Computed values

wurtzite ZnO [P63mc], Au on Zn's site, charge 0, spin 1/2, about Cs symmetry, nucleus: Au with 3 O at 2.04 to 2.25 Å, part of the defect and with the most spin by hybrid DFT (HSE06) (remark: transition-metal guests' couplings missed their lab check; the orbital term is left out, and may be large) → smallest-magnitude principal value of the ¹⁹⁷Au hyperfine tensor 124 MHz, intermediate-magnitude principal value of the ¹⁹⁷Au hyperfine tensor 175 MHz, largest-magnitude principal value of the ¹⁹⁷Au hyperfine tensor 186 MHz, core-polarization part of the isotropic ¹⁹⁷Au hyperfine coupling -68.1 MHz